DFT results

At the HSE level, orthorhombic Rb₂Hg₃Se₄ (space group #72) shows a calculated E_gap of 2.1 eV. At the r²SCAN level, orthorhombic Zr₆NiC₄ (space group #63) shows a calculated E_gap of 0.0 eV. At the r²SCAN level, hexagonal La₃AuAl₃Sn₂ (space group #189) shows a calculated E_gap of 0.0 eV. According to r²SCAN, monoclinic Pb₈O₅(AsO₄)₂ (space group #12) has a calculated E_gap of 2.6 eV. According to r²SCAN, monoclinic Sr₅W₃O₁₄ (space group #9) has a calculated E_gap of 2.8 eV. According to HSE, monoclinic Cs₃KNp₂Te₆ (space group #12) has a calculated E_gap of 1.7 eV. At the HSE level, monoclinic AuAsO₄ (space group #15) shows a calculated E_gap of 3.7 eV. At the HSE level, cubic K₂CuRhBr₆ (space group #225) shows a calculated E_gap of 1.0 eV. At the HSE level, monoclinic CsAgDyCl₅ (space group #15) (remark: 4f levels left out) shows a calculated E_gap of 4.8 eV. According to HSE, monoclinic HoCrBr₆ (space group #5) (remark: 4f levels left out) has a calculated E_gap of 3.0 eV. According to HSE, Hf2Ti3N4 (space group P-3m1) has a calculated E_gap of 0.0 eV. At the HSE level, orthorhombic perovskite lead zirconate (space group #55) shows a calculated E_gap of 3.9 eV.